At the a collision-limit estimate on r2SCAN-D4//PBE0-D3(BJ) level, the gas-phase reaction SeClBr → SeCl + Br (remark: not checked against measurements) shows an upper limit of log10 k∞ (k∞ in s⁻¹) at 200 °C of -7.2, an upper limit of log10 k∞ (k∞ in s⁻¹) at 300 °C of -3.3 and an upper limit of log10 k∞ (k∞ in s⁻¹) at 400 °C of -0.5.
According to r2SCAN+rVV10, the reconstructed fluorinated wurtzite ZnO(10-10) surface bearing F, after adsorption of 0.7 HF molecules per nm² (cell area 1.34 nm²) (remark: a rebuilt layer, which a real surface needn't reach) has a shift of the vacuum level from the unmodified surface, relative to the potential deep in the slab of -0.34 eV.
At the r2SCAN+SOC + a Boltzmann size-effect model level, Ag2InMg [Fm-3m, No. 225] (no grain boundaries, completely diffuse surface scattering, orientation average) (remark: not checked against measurements; its bulk resistivity comes from a calculation that missed its lab check; the lattice has imaginary phonons at 295 K in one or more functionals) shows a line resistivity at 295 K (5 nm CD, aspect ratio 1) of 30.0 uOhm cm, a line resistivity at 295 K (10 nm CD, aspect ratio 1) of 18.2 uOhm cm, a line resistivity at 295 K (20 nm CD, aspect ratio 1) of 12.2 uOhm cm and a line resistivity at 295 K (50 nm CD, aspect ratio 1) of 8.53 uOhm cm.
According to HSE06 on r2SCAN geometries, a Ga atom (neighbours O at 1.84, 1.85 and 1.87 Å; nearest metal Ga at 2.73 Å; 1.8 Å from the defect) with the most spin in its sphere at an O vacancy holding one H (charge 0; as H on metal; the missing O was bonded to 3 Ga; nearest metals Ga at 1.7 Å, Ga at 1.8 Å, Ga at 1.9 Å, Ga at 3.3 Å and Ga at 3.3 Å) in Ga2O3 in the amorphous state (remark: not checked against measurements; a learned potential made the glass; this method's Ga and In couplings were 30 to 70% too small in two measured radicals; the isotropic part lacks core polarization; this form is never the stable one in HSE06) has a ⁶⁹Ga isotropic hyperfine coupling constant of 2867 MHz, a principal value of A(⁶⁹Ga) with the smallest magnitude of 2787 MHz, a principal value of A(⁶⁹Ga) with the second-largest magnitude of 2790 MHz and a gallium-69 principal hyperfine parameter A of largest magnitude of 3025 MHz.
According to scalar-relativistic r2SCAN, a pair of neutral He and I atoms in vacuum (lowest-lying state found, rV(r)/(Z_1Z_2) in atomic units) (remark: not checked against measurements) has a ratio of the interatomic potential to the unscreened nuclear Coulomb repulsion at 1.4 Å of 0.00589, a ratio of the interatomic potential to the unscreened nuclear Coulomb repulsion at 1.5 Å of 0.00456, a ratio of the interatomic potential to the unscreened nuclear Coulomb repulsion at 1.6 Å of 0.00353, a ratio of the interatomic potential to the unscreened nuclear Coulomb repulsion at 1.8 Å of 0.00210, a ratio of the interatomic potential to the unscreened nuclear Coulomb repulsion at 2 Å of 0.00122 and a ratio of the interatomic potential to the unscreened nuclear Coulomb repulsion at 2.2 Å of 0.000691.
At the BEEF-vdW on rev-vdW-DF2 geometries level, an ordered monolayer of the thiol C7H8S (R-SH → RS* + H*, R = benzyl, H* on a surface anion) on uncoated Cu2O(111) substrate (remark: not checked against measurements; a non-stoichiometric surface may be more stable; a small difference, which magnifies errors; at one density or more, the molecules pull a cation off the surface, and may etch it; at one density or more, includes a rearrangement of the surface) shows a differential reaction energy per molecule from 3.23 to 4.84 molecules/nm² (negative = favorable) of -1.3 eV.
At the r2SCAN+SOC level, Ag2Sr3 [R-3, No. 148] (structure optimized with r2SCAN) shows a Fermi velocity averaged over the Fermi surface of 3.86 ×10⁵ m/s.
According to rev-vdW-DF2, Al(CH3)3 adsorbed on Al-terminated θ-CuAl2(001) precovered with 2.2 acac per nm² (1.83 nm² cell, acac: acetylacetonate) (remark: this method missed its lab check on clean surfaces; the layer has a lower arrangement that the search missed; the clean surface's cell may differ in width; it binds differently on the clean surface) has a change in adsorption energy relative to the clean surface (positive = weaker binding) of 0.53 eV.